We ran r2SCAN on Au3In2Ga in Cmcm and found that its cell volume per atom is 20.1 Å³/atom.

We ran r2SCAN on Fe₄AlGe in C2/m and found that its D_calc is 7.20 g/cc, its E_compound − E_competing phases is 39 meV per atom, its cohesive energy per atom is 4.46 eV atom⁻¹ and its total density of states (TDOS) at EF is 0.42 per eV per atom.

We ran r2SCAN+U on MgNi₄O₈ in R3̄m (gap: HSE06, wavelength: 589, thickness: 500) and found that its calculated Kane parameter Ep for the transition across the lowest direct bandgap is 0.00 eV.

When ScZr2Bi in P42/mmc is calculated with r2SCAN, the incompressibility is 88 GPa.

When Ba₄BiAsO in I4mm is calculated with r2SCAN+rVV10, the net spin moment is 0.00 Bohr magnetons per atom.

When a (112) slab of LaPd₂Al₂ in P4/nmm is calculated with r2SCAN, the surface energy per unit area is 1.19 J/m2.

We ran HSE06 on PbSc2Te4 in Pnma and found that its calculated minimum direct band gap is 1.40 eV.

When L11 NiCu is calculated with r2SCAN, the principal plasma energy ratio ħω_p,mid/ħω_p,max is 1, the flat-surface solar absorptance is 32 %, the light transmittance τv of a layer of thickness 200 nm under daylight illumination is 0.00 %, the −Re(ε)/Im(ε) at a wavelength of 555 nm is 0.59, the reflectance (555 nm) is 64 % and the reflectance contrast between polarisations at 555 nm is 4 points.

We ran r2SCAN on Ti3GeC in Cmcm and found that its ρph(300 K) along the best-conducting direction (r2SCAN, SOC-corrected where applicable) is 16.77 μΩ-cm.

When Zr₂PSe₂ in R3̄m is calculated with r2SCAN+rVV10, the cell volume per atom is 22.4 Å³/atom.

We ran spin-polarised G0W0 from r2SCAN (with r2SCAN+U's spin-orbit coupling added) on manganese(IV) selenite (Mn(SeO₃)₂) in P2₁/c (start: r²SCAN) and found that its r2SCAN+G0W0 band gap with SOC is 3.34 eV, its exchange splitting of the conduction band edge from G0W0 on top of r2SCAN including spin-orbit coupling is 0.44 eV and its energy of the lowest unoccupied d level above the conduction band minimum (G0W0 on r2SCAN, with SOC) is 0.00 eV.

We ran r2SCAN+rVV10 on AgZnGaPo₃ in Cm and found that its cell volume per atom is 32.6 Å³/atom.

We ran HSE06 on Cu₂ScTe₃ in C2/m and found that its calculated band gap Eg is 0.00 eV.

We ran DD-r2SCANH with spin-orbit coupling on chalcopyrite AGS and found that its calculated band gap Eg is 2.65 eV. Measurements on it find a band gap of 2.55 eV (chalcopyrite).

When Ti5O2 in C2/m is calculated with r2SCAN, the formation energy is -1.71 eV atom⁻¹.

When Ca₇In₃N₂ in Cmmm is calculated with Meep, on r2SCAN, the dense-line contrast of the mask is 95.0 % and the mask-induced best-focus difference between two pitches is 15.4 nm.